Computed values

## Na2TlAs [P21/m], neutral Na interstitial, 32-atom cell, from the pure elements
PBEsol results
remark: doubtful: the cells may differ in a second way, such as a distortion that only some of them made, so their differences needn't come from the stated change
formation enthalpy: 0.3 eV

## Ir<sub>2</sub>Si (001) surface [No. 62], slab thickness = 15.3 Å
r²SCAN results
E<sub>vac</sub> − E<sub>F</sub>: 5.1 eV